Simulation summary

Formula  Symmetry  Method  Calculated widest band gap in the vicinity of the Fermi level [eV]  Calculated E_gap (HOMO-LUMO) [eV]  Maximum local spin moment [Bohr magnetons]
CrAuSe4  P2/m, #10  SOGGA11-X  2.235  2.235  3.165